crystal & space group & system & method & remark & net magnetic moment [μB/atom] \\
\hline
Pd$_9$Ni$_2$Au & P4/mmm & pressure: 6 GPa & DFT (PBEsol) & - & 0.27 \\
GdSn$_3$ & P4/mmm & uniaxial strain ∥ [110]: -1% & DFT (PBEsol) & - & 0.00 \\
La$_2$NiO$_4$ & Cmce & - & DFT-LDA & - & 0.08 \\
CdLa$_2$MnO$_6$ & R3 & R3-ordered, unlike-pair fraction 57% & AM05 & - & 0.30 \\
Fe$_7$Ni & Cmmm & +3.6% equibiaxial strain in (001) & vdW-DF-C09 & - & 2.07 \\
SrMnZnSb & P4/nmm & - & HISS & not the ground state; doubtful: it relaxed to a cell whose proportions differ from the given one's by over 8% & 1.07 \\
CuNiPt$_2$ & P$\bar{1}$ & - & HSEsol & doubtful & 0.40 \\
CoNi$_5$ & P4/mmm & biaxially strained by +1.5% in the (001) plane, cell otherwise fixed & DFT (PBEsol) & - & 0.80 \\
Cs$_4$TiVF$_{10}$ & C2/m & - & hybrid DFT (HSE06) & - & 0.19 \\
BaNdMn$_2$O$_5$ & P4/mmm & - & PBEsol+SOC & - & 1.19 \\
MnPd$_2$Pt$_9$ & P4/mmm & in the MnCo$_2$Pt$_9$ lattice & DFT (PBEsol) & doubtful & 0.33 \\
FeCoNi5 & R3m & - & optPBE-vdW & - & 1.02 \\